First-principles data

We ran r²SCAN+rVV10 on a top Al atom (originally bonded to 3 O and 3 F) carrying 1 TMEDA (TMEDA = tetramethylethylenediamine) on fluorinated α-Al2O3(0001), with 15.3 F per nm² (1.37 nm² cell) (remark: a state may be metastable) and found that its net Bader charge on the Al atom is 2.60 e, its sum of the Bader charges of the ligands is 0.13 e, its distance the Al atom is displaced outwards is 1.81 angstrom, its shortest aluminum–surface bond length is 1.71 angstrom and its remaining back-bond count of the Al atom to the surface is 3. When the added Al atom (originally bonded to 5 F) carrying 1 NH3 on α-AlF3(01-12) carrying one AlF3 adspecies (in-plane supercell area: 1.92 nm2) is calculated with r²SCAN+rVV10 (remark: a state may be metastable), the net Bader charge on the Al atom is 2.62 e, the sum of the Bader charges of the ligands is 0.05 e, the distance the Al atom is displaced outwards is 0.38 angstrom, the shortest aluminum–surface bond length is 1.80 angstrom and the remaining back-bond count of the Al atom to the surface is 3.